Simulation summary

bare W(110) surface, surface W atom (bonded to 10 W, and to C of the adsorbate; 0.1 Å above the adsorbate-free surface's top heavy atom; one of 3 alike) beside reacted AlMe2(OiPr) (split into C4H10AlO (on W) and CH3 (on W)), coverage 0.88 per nm²; PBEsol ΔSCF on r²SCAN+rVV10 geometries (remark: its lab check passed, but had no case like this; other products may be lower); W 4f7/2 XPS peak position on a Fermi-referenced binding-energy scale calibrated with one measured line 31.27 eV; W 4f7/2 CLS relative to the substrate component -0.13 eV